First-principles data

| formula | case | functional | remark | result |
|---|---|---|---|---|
| hexagonal gallium nitride | H–Li complex (H_i–Li_Ga), charge 0, spin 1/2, about Cs symmetry, nucleus: Ga with 4 N at 1.92 to 1.94 Å, 1.94 Å from the atom with the most spin, mean of 2 alike | PBEsol on HSE06 geometries | - | quadrupole coupling eQVzz/h of ⁶⁹Ga 9.45 MHz; net spin on the atom (in its Voronoi cell) -0.001 electrons |
| monoclinic gallium(III) oxide | Ti–Al complex (Ti_Ga–Al_Ga), charge 0, spin 1/2, on the Ga site with 6 O at a mean 2.00 Å and the Ga site with 6 O at a mean 2.00 Å, about C1 symmetry, nucleus: Ga with 4 O at 1.83 to 1.87 Å, 3.29 Å from the atom with the most spin | HSE06 | the sign means little, as η is near 1 | quadrupole coupling eQVzz/h of ⁶⁹Ga 15.6 MHz; field-gradient asymmetry η 0.94 |